Computed values

* Na2AuAs (Cmcm), neutral Na vacancy, 32-atom cell: DFT (PBE) (remark: doubtful: the moment doesn't fit the electron count, so bands are partly filled on this k-mesh) total spin moment ms of the cell 0.806 μB, maximum atom-resolved spin moment 0.049 μB
* GeBi₂Te₄, neutral Bi-on-Te antisite defect (Bi_Te) (6-fold site) in a sheet, in-plane strain εxx = εyy = +1%, 28 atoms per cell: DFT (r2SCAN) (remark: doubtful) total spin moment ms of the cell 1 μB, maximum atom-resolved spin moment 0.139 μB